Computed values

wurtzite GaN (No. 186), (Zn$_{\mathrm{Ga}}$ + B$_{\mathrm{Ga}}$) complex, charge state -1, C1 symmetry
functional: r²SCAN
defect bond length d_B-N (shortest): 1.601 angstrom
net spin magnetic moment: 0 μ_B